{"compound": "bcc Nb", "system": "Pb substitutional, 1 out of 32", "method": "PBEsol", "remark": "doubtful", "energy of substitution [eV]": 0.20}
{"compound": "CoAgAl4", "space_group": "R-3m", "method": "SevenNet-l3i5 (machine-learned potential)", "volume per atom [Å³ per atom]": 17.2}